1. Ru(CH2CHCHCH2)(CO)3* dissociation into Ru(CH2CHCHCH2)(CO)2* and CO* on Ru(0001) with 1.9 preadsorbed CH2CHCHCH2 per nm², in-plane cell area 1.59 nm²: harmonic transition-state theory on RPBE//rev-vdW-DF2 (remark: a ligand is bound by another atom than usual; may be too fast, as any rise to the separated fragments isn't counted) log10 of the forward rate constant in s⁻¹ (200 °C) 11.5, log10 of the forward rate constant in s⁻¹ (300 °C) 11.8, log10 of the forward rate constant in s⁻¹ (400 °C) 12.1
2. elementary step SiH2I2(ads) → SiH2I(ads) + I(ads) on NiSi(111) terminated by both Ni and Si, at a 1-dimethylamino-2-propoxide precoverage of 1.9 nm⁻², 1.54 nm² cell, dmap: 1-dimethylamino-2-propoxide: harmonic transition-state theory on optB88-vdW//rev-vdW-DF2 (remark: the same calculation in rev-vdW-DF2 missed its lab check on clean surfaces' barriers; the layer has a lower arrangement that the search missed) log10 of the forward rate constant in s⁻¹ (200 °C) 10.1, log10 of the forward rate constant in s⁻¹ (300 °C) 10.5, log10 of the forward rate constant in s⁻¹ (400 °C) 10.8, log10 of the backward rate constant in s⁻¹ (300 °C, per site at unit coverages) -3.0, log10 of the reaction probability per collision from the gas (300 °C, if the layer doesn't block it) 0.0
3. the reaction Si(CH3)(OC(CH3)(CHC(CH3)(O)))* → SiOC(CH3)(CHC(CH3)(O))* + CH3* on Pt(111): harmonic transition-state theory on optB88-vdW//rev-vdW-DF2 (remark: the same calculation in rev-vdW-DF2 missed its lab check on barriers; the barrier may be too low, as DFT didn't follow the whole path) log10 of the forward rate constant in s⁻¹ (200 °C) -3.3, log10 of the forward rate constant in s⁻¹ (300 °C) -0.6, log10 of the forward rate constant in s⁻¹ (400 °C) 1.3, log10 of the backward rate constant in s⁻¹ (300 °C, per site at unit coverages) 4.5
4. the reaction CH2CHCHC* → CHCHCHC* + H* on Al/Cu-terminated θ-CuAl2(101): harmonic transition-state theory on RPBE//rev-vdW-DF2 (remark: the surface itself rearranges) log10 of the forward rate constant in s⁻¹ (200 °C) 3.0, log10 of the forward rate constant in s⁻¹ (300 °C) 4.8, log10 of the forward rate constant in s⁻¹ (400 °C) 6.1
5. the reaction Ir(EtCp)(cod)* → Ir(cod)* + (EtCp)* on Ir(211), cod: 1,5-cyclooctadiene: harmonic transition-state theory on optB88-vdW//rev-vdW-DF2 (remark: the same calculation in rev-vdW-DF2 missed its lab check on barriers; an adsorbate's ring lies on the surface, and has nearly left its metal) log10 of the forward rate constant in s⁻¹ (200 °C) 8.2, log10 of the forward rate constant in s⁻¹ (300 °C) 9.2, log10 of the forward rate constant in s⁻¹ (400 °C) 9.9
6. splitting of adsorbed SiClF into adsorbed SiCl and one fluorine adatom on the silicon-terminated (210) face of HfSi (axis lengths b < c < a): harmonic transition-state theory on RPBE//rev-vdW-DF2 log10 of the forward rate constant in s⁻¹ (200 °C) 7.2, log10 of the forward rate constant in s⁻¹ (300 °C) 8.2, log10 of the forward rate constant in s⁻¹ (400 °C) 8.9, log10 of the backward rate constant in s⁻¹ (300 °C, per site at unit coverages) 6.2
7. the reaction H2* + Cl* → HCl* + H* on Si-terminated Mo3Si(110) precovered with 8.9 Cl per nm², 1.35 nm² cell: harmonic transition-state theory on RPBE//rev-vdW-DF2 (remark: the layer rearranges into a higher form than its reference, and a lower one may exist; the barrier may be too low, as DFT didn't follow the whole path) log10 of the forward rate constant in s⁻¹ (200 °C, per site at unit coverages) -2.9, log10 of the forward rate constant in s⁻¹ (300 °C, per site at unit coverages) -0.8, log10 of the forward rate constant in s⁻¹ (400 °C, per site at unit coverages) 0.7, log10 of the backward rate constant in s⁻¹ (300 °C, per site at unit coverages) -8.5
8. the reaction cyclo[C(CHCH2)CCCHCH]* → cyclo[C(CHCH)CCCHCH]* + H* on Al-terminated NiAl(100): harmonic transition-state theory on RPBE//rev-vdW-DF2 log10 of the forward rate constant in s⁻¹ (200 °C) 9.2, log10 of the forward rate constant in s⁻¹ (300 °C) 10.0, log10 of the forward rate constant in s⁻¹ (400 °C) 10.5, log10 of the backward rate constant in s⁻¹ (300 °C, per site at unit coverages) 4.8